First-principles data

Q: What does RPBE ΔSCF on r2SCAN+rVV10 geometries give for a surface W atom (bonded to 2 O and 10 W, and to N of the adsorbate; 1.1 Å below the adsorbate-free surface's top heavy atom) beside the adsorbed product of the step N2H4 → NHNH2* + H* (N2H4 dissociates at a bond to H) on W(110)-(2×1)-O (θ = 1/2, 3-fold hollow sites) (surface concentration Γ = 0.88 nm⁻²) (remark: its lab check passed, but had no case like this; the product may have lower forms)?
A: The BE(W 4f7/2) relative to the Fermi edge with single-line experimental calibration is 31.81 eV and the W 4f7/2 BE shift from the substrate signal is 0.42 eV.